Computed values

Crystal; Symmetry; Case; Functional; Remark; Substitutional energy [eV]
Ni3O8; R-3, #148; S_{O} defect (4-fold site), 1 in 24; r²SCAN; not the ground state; 0.76
BaPtPdAl2; Cmme, #67; Rb_{Ba} defect, 1 in 6; r²SCAN; -; 1.85
Ta2NbMo2S10; P1; I substituting for S (site 5 of 10), 1 in 20; SOGGA; doubtful: it includes the strain energy of another functional's geometry; 0.25
Ca6Zn5Ga; C2/m, #12; Cd_{Zn} defect (site 2 of 3), 1 in 15; TM; doubtful: it includes the strain energy of another functional's geometry; -0.25
3R beta-CuCNS; R3m, #160; Ge_{Cu} defect, 1 in 16; r²SCAN; -; 3.02
NbPt2; Immm, #71; Cd_{Pt} defect, 1 in 18; HSE06; doubtful; 1.41
Zr4C2TeSe; P-6m2; Sn substituting for Zr (site 1 of 2), 1 in 16; r2SCAN+SOC; doubtful: it includes the strain energy of another functional's geometry; 5.41
Nb4VN5; P-6m2, #187; C_{N} defect (site 2 of 3), 1 in 20; r2SCAN-L; doubtful: it includes the strain energy of another functional's geometry; 1.87
Y4AsSe3; I4/mmm; La substituting for Y (next to 2 As and 4 Se), 1 in 16; HSE06; doubtful: it includes the strain energy of another functional's geometry; -0.15
H2FePO5; C2/c, #15; Mn_{Fe} defect, 1 in 4; LDA; "not the ground state; doubtful: it includes the strain energy of another functional's geometry"; -1.35
SrCaRh2Ge2; P4mm; Ta substituting for Ca, 1 in 4; optB86b-vdW; doubtful: it includes the strain energy of another functional's geometry; 2.10
La6Ir2CoAu; R3, #146; Ag_{Ir} defect (next to 1 Au and 6 La), 1 in 6; LDA; doubtful: it includes the strain energy of another functional's geometry; 1.37
In4GaN5; R3m; Sb substituting for N (site 5 of 5), 1 in 15; r²SCAN; -; 3.81
tistarite (titanium(III) oxide); -; Re_{Ti} defect, 1 in 16; r2SCAN+D3(BJ); -; 5.32
BaNi2Cu3; Cmcm; Pd substituting for Ni, 1 in 8; r2SCAN+rVV10; -; -0.57
LaSc5Al4; P4/mmm, #123; Ba_{La} defect, 1 in 4; vdW-DF3-opt1; doubtful: it includes the strain energy of another functional's geometry; 0.89
θ-manganese mononitride; I4/mmm, #139; Zn_{Mn} defect, 1 in 16; BEEF-vdW; doubtful: it includes the strain energy of another functional's geometry; 1.32
CuBSe2; C2/m, #12; P_{Se} defect (3-fold site), 1 in 16; MS-PBEl; doubtful: it includes the strain energy of another functional's geometry; 0.87
Mo4Ni3; Cmmm, #65; Fe_{Mo} defect (15-fold site), 1 in 16; LDA; doubtful: it includes the strain energy of another functional's geometry; 0.56
KNaCu2Te2; P-3m1; Sb substituting for Te, 1 in 8; r2SCAN+rVV10; -; 1.27
MgCd2ZnO4; C2/m, #12; In_{Cd} defect, 1 in 8; LDA; doubtful: it includes the strain energy of another functional's geometry; -0.39
Cd2Zn3S2Te3; Cm, #8; In_{Cd} defect (next to 4 Te), 1 in 6; r2SCAN+D3(BJ)-ATM; doubtful; 0.90
Sc5Hf3N8; R-3m, #166; S_{N} defect (next to 3 Hf and 3 Sc), 1 in 16; PBEsol; -; 2.49
TiSn3S8; P3m1, #156; Sb_{S} defect (site 7 of 8), 1 in 24; SevenNet-l3i5 (machine-learned potential); doubtful: it includes the strain energy of another functional's geometry; 1.43
C38-type manganese aluminum germanide; -; Pd_{Mn} defect, 1 in 8; HSE06; doubtful: it includes the strain energy of another functional's geometry; -1.56
yttrium hexaboride (YB6); Pm-3m, #221; Ga_{B} defect, 1 in 24; r²SCAN; -; 3.44
LaIrPdAs2; P4/nmm, #129; Sr_{La} defect, 1 in 8; BEEF-vdW; -; 1.07
Ba6IrO2; C2/m, #12; Sr_{Ba} defect (next to 3 O), 1 in 18; PET-OMat-S (machine-learned potential); -; -0.10
ScMn4Al8; C2/m; Zn substituting for Al (12-fold site), 1 in 16; HSE06; -; 0.81
Zr2Pd9Ge; P4/mmm; Nb substituting for Zr, 1 in 4; HSE06; -; 2.15
Ba2CuZnO4; P4/mmm; B substituting for Zn, 1 in 4; HSE06; -; -2.68
Y4GaAsS2; P2/m, #10; Cl_{S} defect (site 2 of 2), 1 in 8; PBEsol; -; 1.16